1. CoSi<sub>2</sub> [Fm-3m, No. 225], added Ge atom, having replaced one Co by kick-out, that Co pushed off its site: RPBE (remark: not checked against measurements; probably only metastable against splitting into two defects) formation energy relative to that of Ge's most stable site (extreme Co-rich limit, where a native defect costs no energy) 1.46 eV, formation energy relative to that of Ge's most stable site (extreme Si-rich limit, where a native defect costs no energy) 1.15 eV, formation energy relative to that of Ge's most stable site (chemical potentials midway between their two extremes) 1.23 eV